Calculations on the reactant complex of the gas-phase abstraction Ru(PhEt)(chd) + OH → Ru(cyclo[CH2CHCHCHCHCH])(PhEt) + H2O (doublet; PhEt: ethylbenzene, chd: 1,3-cyclohexadiene) with r2SCAN-D4//ωB97X-D3(BJ) (remark: not checked against measurements) yield an enthalpy at 298 K with respect to the infinitely separated reactants of -157.0 kJ mol⁻¹.
Calculations on the reactant complex of the gas-phase protolysis Zn(C2H5)2 + CH3CH(CH3)OH → Zn(CH3CH(CH3)O)(C2H5) + C2H6 (singlet) with PBE0-D3(BJ)//ωB97X-D3(BJ) (remark: not checked against measurements) yield an enthalpy at 298 K with respect to the infinitely separated reactants of -29.1 kJ mol⁻¹.
Calculations on the reactant adduct in the vapor-phase protolysis step TaI5 + HCOOH → Ta(HCOO)I4 + HI (singlet) with PW6B95-D3(BJ)//ωB97X-D3(BJ) (remark: not checked against measurements) yield an enthalpy at 298 K with respect to the infinitely separated reactants of -71.1 kJ mol⁻¹.
Calculations on the reactant-side complex (gas-phase insertion, RhCl(CO)2 + SiF2 → Rh(SiClF2)(CO)2) (singlet) with PW6B95-D3(BJ)//ωB97X-D3(BJ) (remark: not checked against measurements) yield an enthalpy at 298 K with respect to the infinitely separated reactants of -150.0 kJ mol⁻¹.
Calculations on the reactant complex of the gas-phase protolysis AlF3 + CH3OH → Al(CH3O)F2 + HF (singlet) with PBE0-D3(BJ)//ωB97X-D3(BJ) (remark: not checked against measurements) yield an enthalpy at 298 K with respect to the infinitely separated reactants of -137.8 kJ mol⁻¹.
Calculations on the reactant complex of the gas-phase insertion RuOF4 + SiH2 → RuO(SiH2F)F3 (singlet) with ωB97M-V//ωB97X-D3(BJ) (remark: not checked against measurements; spin-contaminated) yield an enthalpy at 298 K with respect to the infinitely separated reactants of -293.5 kJ mol⁻¹.
Calculations on an intermediate of the gas-phase insertion CrO2Cl2 + SiH2 → CrO2(SiH2Cl)Cl (singlet, with both the old and the new bonds) with PBE0-D3(BJ)//ωB97X-D3(BJ) (remark: not checked against measurements) yield an enthalpy at 298 K with respect to the infinitely separated reactants of -112.8 kJ mol⁻¹.
With PBE0-D3(BJ)//ωB97X-D3(BJ), we obtain for the reactant complex of the gas-phase abstraction Ru(EtCp)(dmpd) + CH3 → Ru(cyclo[C(CH2CH2)CHCHCHCH])(dmpd) + CH4 (doublet; dmpd: 2,4-dimethylpentadienyl) (remark: not checked against measurements) an enthalpy at 298 K with respect to the infinitely separated reactants of -26.8 kJ mol⁻¹.
With PBE0-D3(BJ)//ωB97X-D3(BJ), we obtain for the product complex of the gas-phase protolysis Ru(EtCp)(dmpd) + N2H4 → Ru(NH2NH)(EtCp) + Hdmpd (singlet; Hdmpd: 2,4-dimethyl-1,3-pentadiene, dmpd: 2,4-dimethylpentadienyl) (remark: not checked against measurements) an enthalpy at 298 K with respect to the infinitely separated reactants of 44.5 kJ mol⁻¹.
With r2SCAN-D4//ωB97X-D3(BJ), we obtain for an intermediate of the gas-phase ligand exchange Al(CH3)2Cl + AlCl3 → Al(CH3)Cl2 + Al(CH3)Cl2 (singlet, with both the old and the new bonds) (remark: not checked against measurements) an enthalpy at 298 K with respect to the infinitely separated reactants of -111.7 kJ mol⁻¹.
Calculations on the reactant complex of the gas-phase reaction Hf(CH3O)3Cp + C6H5OH → Hf(OC6H5)(CH3O)2Cp + CH3OH (singlet; second reactant: a molecular model of a phenolic hydroxyl; surface modeled: an oxidised carbon mask, or a resist) with PBE0-D3(BJ)//ωB97X-D3(BJ) (remark: not checked against measurements) yield an enthalpy at 298 K with respect to the infinitely separated reactants of -42.7 kJ mol⁻¹.
With r2SCAN-D4//ωB97X-D3(BJ), we obtain for the ZrCl4···SiH3N(CH3)2 reactant complex on the gas-phase ligand-exchange pathway to Zr(N(CH3)2)Cl3 + SiH3Cl (singlet) (remark: not checked against measurements) an enthalpy at 298 K with respect to the infinitely separated reactants of -64.4 kJ mol⁻¹.
Calculations on the post-reactive complex for TiBr4 + Al(C2H5)3 → Ti(C2H5)Br3 + Al(C2H5)2Br (ligand exchange, gas phase) (singlet) with PBE0-D3(BJ)//ωB97X-D3(BJ) (remark: not checked against measurements) yield an enthalpy at 298 K with respect to the infinitely separated reactants of -94.3 kJ mol⁻¹.
Calculations on an intermediate of the gas-phase silylation Rh(CH2CHCH2)(CO)2 + SiH4 → Rh(SiH3)(CO)2 + CH3CHCH2 (singlet, whose only reacting bonds are the old Rh-C and the new Rh-Si) with PBE0-D3(BJ)//ωB97X-D3(BJ) (remark: not checked against measurements) yield an enthalpy at 298 K with respect to the infinitely separated reactants of -18.6 kJ mol⁻¹.
With PW6B95-D3(BJ)//ωB97X-D3(BJ), we obtain for the reactant-side complex (gas-phase insertion, Si2H6 + SiH2 → Si3H8) (singlet) (remark: not checked against measurements) an enthalpy at 298 K with respect to the infinitely separated reactants of -68.0 kJ mol⁻¹.
With PW6B95-D3(BJ)//ωB97X-D3(BJ), we obtain for the post-reactive complex for AlCl3 + Zn(C2H5)2 → Al(C2H5)Cl2 + Zn(C2H5)Cl (ligand exchange, gas phase) (singlet) (remark: not checked against measurements) an enthalpy at 298 K with respect to the infinitely separated reactants of -140.4 kJ mol⁻¹.
Calculations on the reactant complex of the gas-phase protolysis Cu(iPr-amd) + HCl → CuCl + HiPr-amd (singlet; HiPr-amd: N,N'-diisopropylacetamidine, iPr-amd: N,N'-diisopropylacetamidinate) with ωB97M-V//ωB97X-D3(BJ) (remark: not checked against measurements) yield an enthalpy at 298 K with respect to the infinitely separated reactants of -56.2 kJ mol⁻¹.
Calculations on the pre-reactive complex of the abstraction ScBr3 + H → ScBr2 + HBr in the gas phase (doublet) with PBE0-D3(BJ)//ωB97X-D3(BJ) (remark: not checked against measurements) yield an enthalpy at 298 K with respect to the infinitely separated reactants of -36.5 kJ mol⁻¹.
Calculations on the WCl5···SiF(OH)(OSiH3)2 reactant complex leading to W(OSiF(OSiH3)2)Cl4 and HCl in the gas phase (doublet; second reactant: a molecular model of a silanol beside a fluoride; surface modeled: silica) with ωB97M-V//ωB97X-D3(BJ) (remark: not checked against measurements; strong spin-orbit coupling is left out) yield an enthalpy at 298 K with respect to the infinitely separated reactants of -80.4 kJ mol⁻¹.
Calculations on the reactant complex of the gas-phase ligand exchange Pt(acac)2 + AlCl3 → Pt(acac)Cl + Al(acac)Cl2 (singlet; acac: acetylacetonate) with PBE0-D3(BJ)//ωB97X-D3(BJ) (remark: not checked against measurements) yield an enthalpy at 298 K with respect to the infinitely separated reactants of -120.1 kJ mol⁻¹.
With PW6B95-D3(BJ)//ωB97X-D3(BJ), we obtain for the reactant-side complex (gas-phase insertion, SiH(CH3)3 + SiHCl → CH3Si(CH3)2SiH2Cl) (singlet) (remark: not checked against measurements) an enthalpy at 298 K with respect to the infinitely separated reactants of -49.1 kJ mol⁻¹.
Calculations on the pre-reactive complex of the abstraction TiF4 + CH3 → TiF3 + CH3F in the gas phase (doublet) with r2SCAN-D4//ωB97X-D3(BJ) (remark: not checked against measurements) yield an enthalpy at 298 K with respect to the infinitely separated reactants of -10.3 kJ mol⁻¹.
Calculations on the product complex (PC) for Ir(CH2CHCH2)(CO)3 + HI → IrI(CO)3 + CH3CHCH2 (protolysis, gas phase) (singlet) with ωB97M-V//ωB97X-D3(BJ) (remark: not checked against measurements) yield an enthalpy at 298 K with respect to the infinitely separated reactants of -127.9 kJ mol⁻¹.
With PW6B95-D3(BJ)//ωB97X-D3(BJ), we obtain for the encounter complex for gas-phase conversion of MoO2Br2 and AlI3 into MoO2BrI and AlBrI2 by ligand exchange (singlet) (remark: not checked against measurements) an enthalpy at 298 K with respect to the infinitely separated reactants of -86.4 kJ mol⁻¹.
With PW6B95-D3(BJ)//ωB97X-D3(BJ), we obtain for the exit-channel complex of the gas-phase VOCl3 + SiH3 → VOCl2 + SiH3Cl abstraction (doublet) (remark: not checked against measurements) an enthalpy at 298 K with respect to the infinitely separated reactants of -219.0 kJ mol⁻¹.
Calculations on the reactant complex of the gas-phase reaction MoH2Cp2 + C6H5OH → MoH(OC6H5)Cp2 + H2 (singlet; second reactant: a molecular model of a phenolic hydroxyl; surface modeled: an oxidised carbon mask, or a resist) with PBE0-D3(BJ)//ωB97X-D3(BJ) (remark: not checked against measurements) yield an enthalpy at 298 K with respect to the infinitely separated reactants of -38.6 kJ mol⁻¹.
With r2SCAN-D4//ωB97X-D3(BJ), we obtain for the pre-reactive complex of the abstraction AlF3 + SiH3 → AlF2 + SiH3F in the gas phase (doublet) (remark: not checked against measurements) an enthalpy at 298 K with respect to the infinitely separated reactants of -44.4 kJ mol⁻¹.
Calculations on the reactant complex of the gas-phase reaction HfCpCl3 + SiH3OSiOSiH3 → Hf(SiCl(OSiH3)2)CpCl2 (singlet; second reactant: a molecular model of a twofold Si, which is a silylene; surface modeled: silica) with PW6B95-D3(BJ)//ωB97X-D3(BJ) (remark: not checked against measurements) yield an enthalpy at 298 K with respect to the infinitely separated reactants of -63.8 kJ mol⁻¹.
With PW6B95-D3(BJ)//ωB97X-D3(BJ), we obtain for the reactant complex of the gas-phase abstraction Ru(dmbd)(CO)3 + OH → Ru(CH3C(CH2)C(CH2)CH2)(CO)3 + H2O (doublet; dmbd: 2,3-dimethylbutadiene) (remark: not checked against measurements) an enthalpy at 298 K with respect to the infinitely separated reactants of -60.3 kJ mol⁻¹.
Calculations on a silylation intermediate (Pt(CH2CHCH2)2 + Si2H6 → Pt(CH2CHCH2)(SiH3) + SiH3CH2CHCH2, gas phase) (singlet, whose only reacting bonds are the old Pt-C and the new Pt-Si) with PW6B95-D3(BJ)//ωB97X-D3(BJ) (remark: not checked against measurements) yield an enthalpy at 298 K with respect to the infinitely separated reactants of -64.2 kJ mol⁻¹.
Calculations on an intermediate of the gas-phase ligand exchange Ru(Me-amd)2(CO)2 + AlH3 → RuH(Me-amd)(CO)2 + AlH2(Me-amd) (singlet, with both the old and the new bonds; Me-amd: N,N'-dimethylacetamidinate) with PBE0-D3(BJ)//ωB97X-D3(BJ) (remark: not checked against measurements) yield an enthalpy at 298 K with respect to the infinitely separated reactants of -219.2 kJ mol⁻¹.
Calculations on the reactant complex of the gas-phase oxidative addition Rh(CH2CHCH2)(CO) + SiH2Cl2 → RhH(CH2CHCH2)(SiHCl2)(CO) (singlet) with ωB97M-V//ωB97X-D3(BJ) (remark: not checked against measurements) yield an enthalpy at 298 K with respect to the infinitely separated reactants of -104.4 kJ mol⁻¹.